Computed values

initially bare Ge(100), with buckled dimers (p(2×2)), then modified (added F: 7.8 per nm²), recoil ejection of F from the surface, kick along the outward normal to the F atom, which has 1 F-Ge bond to the surface and is outermost, 1.28 nm² cell at 0 K | HSE06 on r2SCAN geometries (remark: the same calculation in r2SCAN missed its lab check on differences between elements' cohesive energies) | frozen-atom removal energy (to take neutral F far away with every atom frozen) 4.78 eV